{"formula": "substitutional defect Ni_W in an unsupported 2H-WS2 sheet one monolayer thick", "xc": "r²SCAN+rVV10", "ground-state charge for electron chemical potential at midgap [e]": 0.00}
{"formula": "O2 at an sulfur site in freestanding monolayer 2H-MoS2", "xc": "rev-vdW-DF2", "ground-state charge for electron chemical potential at midgap [e]": 0.00}
{"formula": "CH at an selenium site in freestanding monolayer 2H-MoSe2", "xc": "hybrid DFT (HSE06)", "ground-state charge for electron chemical potential at midgap [e]": -1, "highest accessible stable charge state q [e]": 0.00, "smallest stable q (signed) [e]": -1}
{"formula": "vacancy of Se in free-standing monolayer WSe2 (2H) under 2% biaxial compression", "xc": "r²SCAN+rVV10", "ground-state charge for electron chemical potential at midgap [e]": 0.00}
{"formula": "Cu on N's site in free-standing monolayer h-BN", "xc": "r²SCAN+rVV10", "ground-state charge for electron chemical potential at midgap [e]": 0.00}